First-principles data

| Formula | Symmetry | System | Method | Remark | Result |
|---|---|---|---|---|---|
| Nb2 S8 V1 W1 | Pmm2, no. 25 | - | SCAN+rVV10 | - | density of states within about 0.4 eV of the Fermi energy 0.572 states/eV per atom |
| Au2 Ti1 | I4/mmm, no. 139 | - | LDA | - | density of states within about 0.4 eV of the Fermi energy 0.799 states/eV per atom; max. atomic spin moment ms 0.006 Bohr magnetons |
| Cd3 Hg1 Te4 | P3m1, no. 156 | (11-20) facet, 6.9 Å film | LDA | - | valence band maximum below the vacuum level 5.61 eV |
| O4 S1 Te1 | Ima2, no. 46 | - | PBEsol | - | energy at which optical absorption first reaches 10 per micrometre 3.271 eV; R(589 nm) 16.43 %; refractive index at 589 nm 2.364; imaginary part of the refractive index at 589 nm 0.000; refractive index at 193 nm 1.880; imaginary part of the refractive index at 193 nm 1.031 |
| Zr5Ru4Ni | P4/mmm | - | LDA | doubtful: it includes the strain energy of another functional's geometry | heat of formation -0.57 eV per atom |
| Al1 In1 Te2 | R3m, no. 160 | - | PBEsol | - | bulk elastic modulus 41 GPa |
| Cr1 Mn1 O6 Y2 | P2₁/c, no. 14 | (010) facet, 11.3 Å film | HSEsol | not the ground state | calculated energy band gap 2.42 eV |
| V8N | P42/mnm | (100) surface, 8.6 Å film | r2SCAN+rVV10 | - | density of states within about 0.2 eV of the Fermi energy 1.004 states/eV per atom |
| F6 Mn1 Ti1 | R-3, no. 148 | neutral V_{F} defect, 32-atom cell | HSE06 | - | calculated maximum gap around the Fermi energy 1.756 eV; calculated highest occupied to lowest unoccupied eigenvalue gap 0.740 eV; total spin magnetic moment of the cell 21 Bohr magnetons; max. atomic spin moment ms 4.442 Bohr magnetons |
| Ag4 Zn3 | I4/mmm, no. 139 | neutral V_{Zn} defect (next to 8 Ag and 4 Zn), 35-atom cell | r2SCAN | - | density of states within about 0.4 eV of the Fermi energy 0.262 states/eV per atom |
| Zr2TiSe3Te3 | P3m1 | P substituting for Se (site 3 of 3), 1 in 12 | r2SCAN | doubtful: the average over energy may be far from the value at the Fermi level itself, and can even change the other way | density of states within about 0.4 eV of the Fermi energy 0.247 states/eV per atom |
| Br1 Cl1 H1 Na1 | Cm, no. 8 | - | r2SCAN | - | volume 25.6 Å³ per atom |
| Mg7CoGe6O21 | R-3 | middle pair | PBEsol | doubtful | calculated maximum gap around the Fermi energy 1.587 eV |
| Li4 O5 Se1 | C2/c, no. 15 | (001) facet, 7.8 Å film | HSE12s | doubtful: it includes the strain energy of another functional's geometry | specific surface energy 0.63 J m-2 |
| LiBaInCl6 | P312 | - | PBEsol | - | bulk elastic modulus 27 GPa |
| Al4 Ga4 Se5 Te3 | P3m1, no. 156 | Sb_{Se} defect (site 2 of 5), 1 in 20 | LDA | doubtful: it includes the strain energy of another functional's geometry | substitution energy E_sub 2.15 eV |
| Cu1 In1 Pt2 | I4/mmm, no. 139 | (100) facet, 4.0 Å film | HSE06 | doubtful | density of states within about 0.2 eV of the Fermi energy 0.230 states/eV per atom |
| Al1 Ga1 Ti1 | I4₁/amd, no. 141 | (001) facet, 18.0 Å film | PBEsol | - | specific surface energy 1.78 J m-2 |
| Ba6 Rh1 Sb2 | P31m, no. 157 | neutral Sbᵢ defect, 27-atom cell, from the pure elements | r2SCAN | doubtful: it includes the strain energy of another functional's geometry | formation energy -2.21 eV |
| Cu1 Sr1 | R-3m, no. 166 | (11-20) facet, 8.5 Å film | HSE06 | - | work function 2.78 eV |
| As1 F6 H2 Li1 O1 | Imma, no. 74 | neutral V_{F} defect (site 1 of 2), 44-atom cell | r2SCAN+rVV10 | - | total spin magnetic moment of the cell 1 Bohr magnetons |
| monoclinic AlNbO4 | C2/m | Fe substituting for Al, 12.5% Fe | r2SCAN+rVV10 | - | total spin magnetic moment of the cell 5 Bohr magnetons; max. atomic spin moment ms 3.989 Bohr magnetons |
| hexagonal Co₃N | - | Se_{N} defect, 1 in 6 | PBEsol | - | substitution energy E_sub 3.36 eV |
| S1 Sb2 Sc3 | P-3m1, no. 164 | - | HSE06 | - | calculated energy band gap 0.00 eV |